Calculated properties

PrPtSb in F-43m, temperature: 300 by PBEsol => κL in the highest-conductivity direction (BTE, PBEsol, 300 K) 2.85 W/m·K, average lattice thermal conductivity of the isotopically pure crystal at 300 K (BTE, PBEsol) 2.85 W/m·K, four-phonon scattering fraction for heat-carrying phonons at 300 K (BTE, PBEsol) 12 %, mean free path at which the normalised cumulative κph reaches 0.5 at 300 K in PBEsol BTE calculations 56.8 nm
CsCuTeO3 in No. 11, temperature: 300 by PBEsol => κL in the highest-conductivity direction (BTE, PBEsol, 300 K) 0.73 W/m·K, lattice thermal conductivity along the least conductive direction at 300 K (BTE, PBEsol) 0.38 W/m·K, max/min anisotropy ratio of κ_lat at 300 K from Boltzmann transport calculations using the PBEsol functional 1.95, average lattice thermal conductivity of the isotopically pure crystal at 300 K (BTE, PBEsol) 0.56 W/m·K, phonon ⟨Γ/ω⟩ at 300 K (PBEsol, BTE) 7.3 %, interband tunnelling share of κ_lat at 300 K (Boltzmann equation, PBEsol functional) 36 %
fersmite (CaNb2O6), temperature: 300 by PBEsol => κL in the highest-conductivity direction (BTE, PBEsol, 300 K) 4.91 W/m·K, average lattice thermal conductivity of the isotopically pure crystal at 300 K (BTE, PBEsol) 3.39 W/m·K, four-phonon scattering fraction for heat-carrying phonons at 300 K (BTE, PBEsol) 9 %, mean free path at which the normalised cumulative κph reaches 0.5 at 300 K in PBEsol BTE calculations 14.8 nm
Th2O2NF in R-3m, temperature: 300 by PBEsol => κL in the highest-conductivity direction (BTE, PBEsol, 300 K) 10.91 W/m·K, lattice thermal conductivity along the least conductive direction at 300 K (BTE, PBEsol) 4.86 W/m·K, max/min anisotropy ratio of κ_lat at 300 K from Boltzmann transport calculations using the PBEsol functional 2.24, average lattice thermal conductivity of the isotopically pure crystal at 300 K (BTE, PBEsol) 8.90 W/m·K, phonon ⟨Γ/ω⟩ at 300 K (PBEsol, BTE) 1.7 %, interband tunnelling share of κ_lat at 300 K (Boltzmann equation, PBEsol functional) 4 %
CeThO4 in P4/mmm, temperature: 300 by PBEsol => κL in the highest-conductivity direction (BTE, PBEsol, 300 K) 12.48 W/m·K, lattice thermal conductivity along the least conductive direction at 300 K (BTE, PBEsol) 9.97 W/m·K, max/min anisotropy ratio of κ_lat at 300 K from Boltzmann transport calculations using the PBEsol functional 1.25, average lattice thermal conductivity of the isotopically pure crystal at 300 K (BTE, PBEsol) 11.66 W/m·K, phonon ⟨Γ/ω⟩ at 300 K (PBEsol, BTE) 2.1 %, interband tunnelling share of κ_lat at 300 K (Boltzmann equation, PBEsol functional) 3 %
Li2TeO4 in C2/m, temperature: 300 by PBEsol => κL in the highest-conductivity direction (BTE, PBEsol, 300 K) 56.79 W/m·K, lowest directional lattice thermal conductivity at 300 K (PBEsol) 10.47 W/m·K, lattice thermal conductivity anisotropy ratio (max/min) at 300 K in PBEsol 5.4, average lattice thermal conductivity of the isotopically pure crystal at 300 K (BTE, PBEsol) 30.06 W/m·K, phonon ⟨Γ/ω⟩ at 300 K (PBEsol, BTE) 1.4 %, interband tunnelling share of κ_lat at 300 K (Boltzmann equation, PBEsol functional) 1 %
K3GaP2 in No. 72, temperature: 300 by PBEsol => κL in the highest-conductivity direction (BTE, PBEsol, 300 K) 1.36 W/m·K, lattice thermal conductivity along the least conductive direction at 300 K (BTE, PBEsol) 0.91 W/m·K, max/min anisotropy ratio of κ_lat at 300 K from Boltzmann transport calculations using the PBEsol functional 1.50, average lattice thermal conductivity of the isotopically pure crystal at 300 K (BTE, PBEsol) 1.12 W/m·K, phonon ⟨Γ/ω⟩ at 300 K (PBEsol, BTE) 3.8 %, mean free path at which the normalised cumulative κph reaches 0.5 at 300 K in PBEsol BTE calculations 11.6 nm
NaRhO2 in P63/mmc, temperature: 300 by PBEsol => κL in the highest-conductivity direction (BTE, PBEsol, 300 K) 41.40 W/m·K, lowest directional lattice thermal conductivity at 300 K (PBEsol) 6.41 W/m·K, lattice thermal conductivity anisotropy ratio (max/min) at 300 K in PBEsol 6.5, average lattice thermal conductivity of the isotopically pure crystal at 300 K (BTE, PBEsol) 29.78 W/m·K, phonon ⟨Γ/ω⟩ at 300 K (PBEsol, BTE) 0.9 %, mean free path at which the normalised cumulative κph reaches 0.5 at 300 K in PBEsol BTE calculations 43.8 nm
Cs2RbSbO3 in No. 198, temperature: 300 by PBEsol => κL in the highest-conductivity direction (BTE, PBEsol, 300 K) 0.50 W/m·K, average lattice thermal conductivity of the isotopically pure crystal at 300 K (BTE, PBEsol) 0.50 W/m·K, four-phonon scattering fraction for heat-carrying phonons at 300 K (BTE, PBEsol) 22 %, mean free path at which the normalised cumulative κph reaches 0.5 at 300 K in PBEsol BTE calculations 12.2 nm
CeThRh2Sb2 in P-4m2, temperature: 300 by PBEsol => κL in the highest-conductivity direction (BTE, PBEsol, 300 K) 2.38 W/m·K, lattice thermal conductivity along the least conductive direction at 300 K (BTE, PBEsol) 2.13 W/m·K, max/min anisotropy ratio of κ_lat at 300 K from Boltzmann transport calculations using the PBEsol functional 1.12, average lattice thermal conductivity of the isotopically pure crystal at 300 K (BTE, PBEsol) 2.30 W/m·K, phonon ⟨Γ/ω⟩ at 300 K (PBEsol, BTE) 2.9 %, interband tunnelling share of κ_lat at 300 K (Boltzmann equation, PBEsol functional) 7 %
Zn2GaTaN4 in No. 121, temperature: 300, grain: 20 by PBEsol => κL in the highest-conductivity direction (BTE, PBEsol, 300 K) 47.86 W/m·K, lattice thermal conductivity along the least conductive direction at 300 K (BTE, PBEsol) 40.91 W/m·K, max/min anisotropy ratio of κ_lat at 300 K from Boltzmann transport calculations using the PBEsol functional 1.17, average lattice thermal conductivity of the isotopically pure crystal at 300 K (BTE, PBEsol) 49.68 W/m·K, phonon ⟨Γ/ω⟩ at 300 K (PBEsol, BTE) 0.4 %, mean free path at which the normalised cumulative κph reaches 0.5 at 300 K in PBEsol BTE calculations 191.0 nm
beta-PtO2 in No. 58, temperature: 300 by PBEsol => κL in the highest-conductivity direction (BTE, PBEsol, 300 K) 212.48 W/m·K, average lattice thermal conductivity of the isotopically pure crystal at 300 K (BTE, PBEsol) 145.84 W/m·K, four-phonon scattering fraction for heat-carrying phonons at 300 K (BTE, PBEsol) 4 %, mean free path at which the normalised cumulative κph reaches 0.5 at 300 K in PBEsol BTE calculations 167.7 nm
PbV2O6 in No. 147, temperature: 300 by PBEsol => κL in the highest-conductivity direction (BTE, PBEsol, 300 K) 3.47 W/m·K, lattice thermal conductivity along the least conductive direction at 300 K (BTE, PBEsol) 1.98 W/m·K, max/min anisotropy ratio of κ_lat at 300 K from Boltzmann transport calculations using the PBEsol functional 1.75, average lattice thermal conductivity of the isotopically pure crystal at 300 K (BTE, PBEsol) 2.97 W/m·K, phonon ⟨Γ/ω⟩ at 300 K (PBEsol, BTE) 4.0 %, mean free path at which the normalised cumulative κph reaches 0.5 at 300 K in PBEsol BTE calculations 7.3 nm
K2CuP in Cmcm, temperature: 300 by PBEsol => κL in the highest-conductivity direction (BTE, PBEsol, 300 K) 1.96 W/m·K, lattice thermal conductivity along the least conductive direction at 300 K (BTE, PBEsol) 1.41 W/m·K, max/min anisotropy ratio of κ_lat at 300 K from Boltzmann transport calculations using the PBEsol functional 1.39, average lattice thermal conductivity of the isotopically pure crystal at 300 K (BTE, PBEsol) 1.67 W/m·K, phonon ⟨Γ/ω⟩ at 300 K (PBEsol, BTE) 3.3 %, mean free path at which the normalised cumulative κph reaches 0.5 at 300 K in PBEsol BTE calculations 8.8 nm
CsCo2NbSe6 in C2, temperature: 300 by PBEsol => κL in the highest-conductivity direction (BTE, PBEsol, 300 K) 1.69 W/m·K, average lattice thermal conductivity of the isotopically pure crystal at 300 K (BTE, PBEsol) 1.16 W/m·K, four-phonon scattering fraction for heat-carrying phonons at 300 K (BTE, PBEsol) 12 %, mean free path at which the normalised cumulative κph reaches 0.5 at 300 K in PBEsol BTE calculations 12.3 nm
Al2UO6 in No. 162, temperature: 300 by PBEsol => κL in the highest-conductivity direction (BTE, PBEsol, 300 K) 20.97 W/m·K, lattice thermal conductivity along the least conductive direction at 300 K (BTE, PBEsol) 20.75 W/m·K, max/min anisotropy ratio of κ_lat at 300 K from Boltzmann transport calculations using the PBEsol functional 1.01, average lattice thermal conductivity of the isotopically pure crystal at 300 K (BTE, PBEsol) 20.85 W/m·K, phonon ⟨Γ/ω⟩ at 300 K (PBEsol, BTE) 1.0 %, mean free path at which the normalised cumulative κph reaches 0.5 at 300 K in PBEsol BTE calculations 66.3 nm
Li2CuVS4 in No. 111, temperature: 300 by PBEsol => κL in the highest-conductivity direction (BTE, PBEsol, 300 K) 10.12 W/m·K, lowest directional lattice thermal conductivity at 300 K (PBEsol) 2.66 W/m·K, lattice thermal conductivity anisotropy ratio (max/min) at 300 K in PBEsol 3.8, average lattice thermal conductivity of the isotopically pure crystal at 300 K (BTE, PBEsol) 5.18 W/m·K, phonon ⟨Γ/ω⟩ at 300 K (PBEsol, BTE) 2.8 %, mean free path at which the normalised cumulative κph reaches 0.5 at 300 K in PBEsol BTE calculations 34.9 nm
ThNF in P4/nmm, temperature: 300 by PBEsol => κL in the highest-conductivity direction (BTE, PBEsol, 300 K) 9.10 W/m·K, lowest directional lattice thermal conductivity at 300 K (PBEsol) 3.43 W/m·K, lattice thermal conductivity anisotropy ratio (max/min) at 300 K in PBEsol 2.6, average lattice thermal conductivity of the isotopically pure crystal at 300 K (BTE, PBEsol) 7.22 W/m·K, phonon ⟨Γ/ω⟩ at 300 K (PBEsol, BTE) 2.4 %, interband tunnelling share of κ_lat at 300 K (Boltzmann equation, PBEsol functional) 4 %
NaIrSeS in No. 156, temperature: 300 by PBEsol => κL in the highest-conductivity direction (BTE, PBEsol, 300 K) 15.44 W/m·K, lowest directional lattice thermal conductivity at 300 K (PBEsol) 1.38 W/m·K, lattice thermal conductivity anisotropy ratio (max/min) at 300 K in PBEsol 11.2, average lattice thermal conductivity of the isotopically pure crystal at 300 K (BTE, PBEsol) 10.86 W/m·K, phonon ⟨Γ/ω⟩ at 300 K (PBEsol, BTE) 1.3 %, mean free path at which the normalised cumulative κph reaches 0.5 at 300 K in PBEsol BTE calculations 52.7 nm
La4O4TeSe in No. 123, temperature: 300 by PBEsol => κL in the highest-conductivity direction (BTE, PBEsol, 300 K) 8.29 W/m·K, lowest directional lattice thermal conductivity at 300 K (PBEsol) 2.43 W/m·K, lattice thermal conductivity anisotropy ratio (max/min) at 300 K in PBEsol 3.4, average lattice thermal conductivity of the isotopically pure crystal at 300 K (BTE, PBEsol) 6.42 W/m·K, phonon ⟨Γ/ω⟩ at 300 K (PBEsol, BTE) 1.8 %, mean free path at which the normalised cumulative κph reaches 0.5 at 300 K in PBEsol BTE calculations 13.6 nm
Sr3Be2P2F4 in I4/mmm, temperature: 300 by PBEsol => κL in the highest-conductivity direction (BTE, PBEsol, 300 K) 9.06 W/m·K, lowest directional lattice thermal conductivity at 300 K (PBEsol) 3.19 W/m·K, lattice thermal conductivity anisotropy ratio (max/min) at 300 K in PBEsol 2.8, average lattice thermal conductivity of the isotopically pure crystal at 300 K (BTE, PBEsol) 7.12 W/m·K, phonon ⟨Γ/ω⟩ at 300 K (PBEsol, BTE) 1.6 %, mean free path at which the normalised cumulative κph reaches 0.5 at 300 K in PBEsol BTE calculations 14.9 nm
SrTh2N2F4 in No. 139, temperature: 300 by PBEsol => κL in the highest-conductivity direction (BTE, PBEsol, 300 K) 7.91 W/m·K, lowest directional lattice thermal conductivity at 300 K (PBEsol) 2.39 W/m·K, lattice thermal conductivity anisotropy ratio (max/min) at 300 K in PBEsol 3.3, average lattice thermal conductivity of the isotopically pure crystal at 300 K (BTE, PBEsol) 6.08 W/m·K, phonon ⟨Γ/ω⟩ at 300 K (PBEsol, BTE) 3.1 %, interband tunnelling share of κ_lat at 300 K (Boltzmann equation, PBEsol functional) 6 %
La4O4Se3 in No. 38, temperature: 300 by PBEsol => κL in the highest-conductivity direction (BTE, PBEsol, 300 K) 5.98 W/m·K, lowest directional lattice thermal conductivity at 300 K (PBEsol) 2.53 W/m·K, lattice thermal conductivity anisotropy ratio (max/min) at 300 K in PBEsol 2.4, average lattice thermal conductivity of the isotopically pure crystal at 300 K (BTE, PBEsol) 4.46 W/m·K, phonon ⟨Γ/ω⟩ at 300 K (PBEsol, BTE) 1.7 %, mean free path at which the normalised cumulative κph reaches 0.5 at 300 K in PBEsol BTE calculations 20.2 nm
Ga2B4P5O20(PO4) in P-4, temperature: 300 by PBEsol => κL in the highest-conductivity direction (BTE, PBEsol, 300 K) 9.45 W/m·K, average lattice thermal conductivity of the isotopically pure crystal at 300 K (BTE, PBEsol) 7.36 W/m·K, four-phonon scattering fraction for heat-carrying phonons at 300 K (BTE, PBEsol) 31 %, mean free path at which the normalised cumulative κph reaches 0.5 at 300 K in PBEsol BTE calculations 15.5 nm